Computed values

Formula  Space group  Case  Functional  Remark  Result
the aqueous half-reaction [MoOF(OH)2(H2O)2] + e⁻ ⇌ [MoF(OH)4(H2O)]⁻  -  -  PBE0-D3(BJ)/SMD//B3LYP-D4 with 12 explicit outer waters  the method's mean absolute error on like measurements is 0.19 V  E°_red (vs. SHE) -0.68 V
Σ5 (430)/(100)[001] asymmetric tilt grain boundary in diamond-cubic Si  -  -  HSE06  not checked against measurements  work of separation per unit area 2.83 J/m^2
the gas-phase dissociative ionization e⁻ + HfCl3Br → HfCl2Br + Cl⁺ + 2 e⁻  -  -  ωB97M-V//ωB97X-D3(BJ)  not checked against measurements  thermodynamic threshold (T = 0 K) 18.21 eV
amorphous SiO2 with 4.1 OH per nm²  -  reaction O-[C3H9Si]* + MoOF4 → O-MoOF3* + [C3H9Si]F at a full inhibitor layer of (dimethylamino)trimethylsilane (bound by SiMe3(NMe2) + H* → SiC3H9* + C2H7N; 2.8 per nm²), less one molecule per cell,, 1.45 nm² cell, gas at 10 Pa  transition-state theory on r2SCAN+rVV10  not checked against measurements; one patch of a glass that a learned potential made; the slab has a lower form; with estimated vibrations  log₁₀ of the Arrhenius prefactor for the surface reaction starting from the adsorbed state, in s⁻¹, at 400 °C 13.2; lg(k/s⁻¹) for the reaction starting from the adsorbed state, 400 °C 1.2
supported Ag_6 cluster on a single layer of MoS2  -  most stable configuration found, no reaction with the surface  PBEsol  the same calculation in r2SCAN+rVV10 missed its lab check  energy per atom to break the cluster up completely into isolated adatoms on the surface 1.12 eV; single-atom removal energy, referenced to an isolated adatom on the surface 1.96 eV; energy per atom relative to the bulk metal 1.14 eV; binding energy per atom relative to free atoms (positive = bound) 1.94 eV; ΔE of fission into supported clusters of size 4 and 2 2.16 eV; ΔE of fission into supported clusters of size 3 and 3 2.31 eV
cassiterite (tin dioxide)  -  zirconium-on-tin substitution, neutral charge state, isotropic average  r2SCAN + T-matrix and Boltzmann transport  this method missed its lab check  defect concentration giving ΔκL/κL,0 = −10% at room temperature 1.5e+20 cm⁻³
amorphous In-Ga-Zn oxide (In:Ga:Zn = 1:1:4)  -  84 O atoms, defect-free, quenched sample 1  r2SCAN  not checked against measurements; a learned potential made the glass  mean O 1s core-level binding-energy shift in the initial-state approximation for the 4 sites coordinated by 2 Ga and 1 Zn, referenced to the mean of all O sites 0.09 eV; mean O 1s core-level binding-energy shift in the initial-state approximation for the 6 sites coordinated by 1 Ga and 2 Zn, referenced to the mean of all O sites -0.17 eV; mean O 1s core-level binding-energy shift in the initial-state approximation for the 17 sites coordinated by 1 Ga and 3 Zn, referenced to the mean of all O sites 0.19 eV; mean O 1s core-level binding-energy shift in the initial-state approximation for the 3 sites coordinated by 2 In and 1 Zn, referenced to the mean of all O sites -0.18 eV; mean O 1s core-level binding-energy shift in the initial-state approximation for the 5 sites coordinated by 2 In and 2 Zn, referenced to the mean of all O sites 0.05 eV; site-averaged initial-state O 1s core-electron binding energy (CEBE) shift in the 1 In + 1 Ga + 1 Zn coordination environment (8 sites, zero at the mean of all O) -0.16 eV
ZnO (zinc oxide)  -  germanium-on-zinc substitution, charge +2, atom: Zn with 4 O at 1.93 to 2.11 Å, 3.3 Å from the defect  r2SCAN ΔSCF  such values missed their lab check, which had only other elements  Zn 2p core-level shift relative to the perfect crystal 1.06 eV; initial-state Zn 2p binding-energy shift with respect to the pristine crystal 1.07 eV; final-state contribution to the Zn 2p core-level shift relative to the perfect crystal -0.01 eV
gaseous Sn(OMe)  -  name: methoxotin  ωB97M-V without VV10//ωB97X-D3(BJ)  not checked against measurements  static isotropic electronic polarizability α_iso 10.1 Å³
aqueous cleavage of the Si-N bond of Si(OH)3-NHSiH3 (a cluster model of silicon nitride) by NH2OH (by its O)  -  3 added explicit waters, c(etchant) = 1 mol/L, along the associative path  ωB97M-V/SMD//B3LYP-D4  this method missed its lab check  ΔG of the product complex vs. separated reactants (25 °C) 0.8 kJ/mol
reaction WH2Cp2* + H* → WHCp2* + H2* on W(110)  -  -  harmonic transition-state theory on RPBE//rev-vdW-DF2  the barrier may be far too high, as the path may not begin at the reactant's lowest pose  log10(kf/s⁻¹) at 200 °C, per site at unit coverages -37.6; log10(kf/s⁻¹) at 300 °C, per site at unit coverages -28.3; log10(kf/s⁻¹) at 400 °C, per site at unit coverages -21.8; base-10 logarithm of the per-site reverse rate constant in s⁻¹ at 300 °C and unit coverages -22.8
gaseous Rh(SiH3)(CO)  -  name: carbonyl(silyl)rhodium  ωB97X-D3(BJ)  -  Rh Hirshfeld charge 0.17 e; net Hirshfeld charge of the SiH3 fragment -0.07 e; Hirshfeld fragment charge of CO -0.10 e
amorphous InGaZnO4 (cooled at 3 K/ps)  -  O atom (bonded to 2 In and 1 Zn at 1.93 to 2.14 Å), defect-free, quenched sample 5  r2SCAN  such values missed their lab check; a learned potential made the glass  ¹⁷O NMR quadrupolar coupling parameter C_Q 4.24 MHz; electric field gradient asymmetry parameter 0.33
an O vacancy in amorphous Ga-Zn oxide (Ga:Zn = 5:1)  -  174-atom sample no. 4  HISS + transition-state theory with r2SCAN prefactors  a learned potential made the glass; not checked against measurements  log10 of the defect diffusion coefficient in cm²/s for charge state +2 at 100 °C -20.2; log10 of the defect diffusion coefficient in cm²/s for charge state +2 at 200 °C -16.1; log10 of the defect diffusion coefficient in cm²/s for charge state +2 at 300 °C -13.5; log10 of the defect diffusion coefficient in cm²/s for charge state +2 at 400 °C -11.7
gas-phase dissociative electron attachment e⁻ + SiF(OMe)2 → SiF(OMe)⁻ + OCH3  -  -  r2SCAN-D4//ωB97X-D3(BJ)  not checked against measurements  thermodynamic threshold (T = 0 K) 2.72 eV
GaN capped with SiO2 on its polar surfaces  -  O atom (bonded to 3 Si at 1.75 to 1.82 Å; 4.6 Å from the defect's centre; 4.4 Å into the amorphous SiO2 from the interface at the Ga face (0001) of GaN) at an O vacancy (charge +2; 3.6 Å into the amorphous SiO2 from the interface at the Ga face (0001) of GaN) in a stack  r2SCAN ΔSCF on HSE06 geometries  atoms' shifts narrowly missed their lab check; one small model of the interface; atoms move off their sites  O 1s CLS vs. the same atom with the defect absent 2.93 eV
amorphous In-Zn oxide (In:Zn = 1:2)  -  In atom (bonded to 5 O; to 6 O without the defect; 3.17 Å from the defect) at an O vacancy holding one H (charge +1; as H on metal; the missing O was bonded to 3 In and 1 Zn; nearest metals Zn at 2.1 Å, In at 2.1 Å, In at 2.6 Å, In at 3.1 Å and In at 3.2 Å)  r2SCAN  not checked against measurements; a learned potential made the glass; without the cell's charged background, about 0.2 eV higher per unit of positive charge; with the core hole its sign may differ  In 1s BE shift (initial state only) vs. mean In BE of the defect-free film -0.03 eV; defect-induced initial-state shift in the In 1s binding energy of the same atom -0.06 eV
BCl3 on TiN(111) covered by a full layer of O at the positions the next N atoms would take  -  undissociated, 1.08 molecules/nm²  vdW-DF2  not checked against measurements; an idealized termination  adsorption energy (negative if bound) -0.38 eV
reaction NH3* + I* → NH2* + HI* on Si-terminated ZrSi2(021) (axes c < a < b)  -  -  rev-vdW-DF2  -  d(N–H) at the transition state for the bond being cleaved 1.68 Å; r(H···I) of the newly forming bond in the transition structure 1.74 Å; ν_imag of the transition state (magnitude, slab frozen) 407 cm-1; Bader charge on the adsorbate in the transition state (net) -0.70 e; ZPE(TS) − ZPE(reactant state) -0.19 eV
amorphous In-Ga-Zn oxide (In:Ga:Zn = 4:2:3)  -  nearest metal to an H on metal at interstitial H (charge -1)  LAK ΔSCF on r2SCAN geometries  not checked against measurements; a learned potential made the glass; without the cell's charged background, about 0.2 eV higher per unit of positive charge; some sites include a lasting rearrangement of the glass; most sites probably have a lower form  In 3d ⟨ΔEb⟩ over 14 In sites (zero at the mean In binding energy of the film without defects) -0.08 eV; lowest In 3d binding energy shift among 14 In sites with respect to the In average in the defect-free film -0.44 eV; In 3d core-level shift (CLS) from the mean In 3d BE of the defect-free film, maximum across the 14 sites that are In 0.24 eV; average In 3d BE shift for the 6 sites with 4 O and 1 H nearest neighbors (vs. the In mean in the defect-free film) -0.09 eV; average In 3d BE shift for the 8 sites with 5 O and 1 H nearest neighbors (vs. the In mean in the defect-free film) -0.08 eV; Zn 2p ⟨ΔEb⟩ over 7 Zn sites (zero at the mean Zn binding energy of the film without defects) -0.04 eV
removal of one neutral hydrogen atom from gaseous V(O)H2⁻ to leave V(O)H⁻  -  -  ωB97M-V//ωB97X-D3(BJ)  not checked against measurements  dissociation energy (T = 0 K) 3.21 eV
aqueous conversion of [Ce(OH)(H2O)7]²⁺ (dodecahedral, doublet) to [Ce(OH)(H2O)6]²⁺ (pentagonal bipyramidal, doublet)  -  mass-balanced with liquid-phase water  LC-ωPBE-D3(BJ)/SMD//B3LYP-D4 with no outer waters  not checked against measurements  standard-state Gibbs free energy change (25 °C) -4.9 kJ/mol
corundum-type gallium oxide  -  gadolinium-on-gallium substitution  DD-RSH-CAM  -  no-phonon line energy for electron trapping by the defect in charge state +1 4.37 eV; Franck–Condon relaxation energy on electron trapping by the +1 charge state 1.61 eV; average vibrational quantum for electron capture by a centre of charge +1 54 meV; lower bound on the electron–phonon coupling strength (Huang–Rhys S) for electron capture at defect charge +1 29.8; classical ΔEb for nonradiative electron capture at charge +1 1.17 eV; peak photon energy emitted if electron capture by the +1 charge state is radiative 2.75 eV
polar orthorhombic (Pca21) HfO2 with Ba on 3.12% of the cation sites and compensating vacancies on 1.56% of the O sites  -  (001) film at -3% biaxial strain, one quasi-random Hf31BaO63 cell  r2SCAN+rVV10  -  mean Bader charge on Ba atoms 1.51 e; mean Bader charge on Hf atoms 2.71 e; mean Bader charge on O atoms -1.36 e
thermal ALD of Ir on Ir(211) from IrCp(CO)2, then O2  -  doses: 10 Pa for 2 s then 100 Pa for 10 s, with 5 s purges  a mean-field microkinetic model on rev-vdW-DF2 (worse than guessing on published processes)  this model missed its lab check; every site acts as a step edge in the model; the precursor already loosens a ligand as it lands; the model has no sink for the precursor's carbon, so any that stays limits growth; by-products leave only because the model's crowding weakens their binding; self-limited growth; the outcome rests on a by-product's vapour pressure, which is very unsure  net areal density of Ir atoms added per cycle at 400 °C 1.4 atoms/nm²
B2 LuIr  Pm-3m  r2SCAN structure  HSE06 + Boltzmann transport with a constant mean free path  not checked against measurements  transverse ordinary magnetoresistance Δρ/ρ0 (three-axis mean, B × mean free path = 100 T·nm) 4.8 %; transverse ordinary magnetoresistance Δρ/ρ0 (three-axis mean, B × mean free path = 1000 T·nm) 93 %; relative resistivity change from orbital motion in a longitudinal magnetic field, averaged over three axes at Bℓ = 100 T nm 0.38 %; relative resistivity change from orbital motion in a longitudinal magnetic field, averaged over three axes at Bℓ = 1000 T nm 2.3 %
[VOF2(OH)(H2O)2](aq) ⇌ [VO2F2]⁻(aq) + 2 H2O + H⁺(aq)  -  -  PBE0-D3(BJ)/SMD//B3LYP-D4 with 12 explicit outer waters  the same calculation in ωB97M-V/SMD missed its lab check; the method's mean absolute error on like measurements is 2.2 log units; a species may have a lower form  −log₁₀ Ka (T = 25 °C) -3.3
otherwise H-passivated Ge(110) surface  -  reaction Si3H8(g) → Si2H5* + SiH3* (dissociative adsorption) at two bonded surface atoms (bare Ge and bare Ge), 1.36 nm² simulation cell  RPBE//r2SCAN+rVV10  not checked against measurements  pre-reaction adsorption energy, negative when bound 0.32 eV; reaction energy from separated reactants to product -0.59 eV
gaseous GeMe3(StBu)  -  name: (tert-butanethiolato)trimethylgermane  binary-encounter-Bethe (BEB) theory on Hartree-Fock orbitals with an ωB97M-V threshold  not checked against measurements  electron-impact ionization rate constant (Maxwellian EEDF, Te = 2 eV) 8e-16 m³/s; electron-impact ionization rate constant (Maxwellian EEDF, Te = 3 eV) 5.8e-15 m³/s; electron-impact ionization rate constant (Maxwellian EEDF, Te = 5 eV) 3.6e-14 m³/s; electron-impact ionization rate constant (Maxwellian EEDF, Te = 10 eV) 1.9e-13 m³/s
SiCl2OC(CH3)(CHC(CH3)(O)) adsorbed on Si-terminated CoSi2(111)  -  -  optB88-vdW//rev-vdW-DF2  the same calculation in rev-vdW-DF2 missed its lab check  formation energy with gas-phase CH4, H2O, SiH4, HCl and H2 molecules as reference 1.26 eV
amorphous HfO2 on an amorphous InGa3Zn2O8 substrate  -  Ga atom (bonded to 4 O at 1.84 to 1.87 Å; 3.9 Å into the amorphous InGa3Zn2O8 from the interface) in a stack  HSE06 ΔSCF  atoms' shifts narrowly missed their lab check; one small model of the interface  gallium 2p binding energy minus its average over the interior of the amorphous InGa3Zn2O8 layer -0.48 eV
single Rh atom on free-standing monolayer 1H-TaS2 with a single Ta vacancy  -  -  r2SCAN+rVV10 on rev-vdW-DF2 geometries  not checked against measurements; a trap on the path costs more to leave; leaving the opening costs more; noisy, as this method makes the sheet falsely magnetic  permeation barrier across the sheet, referenced to the landing site 0.08 eV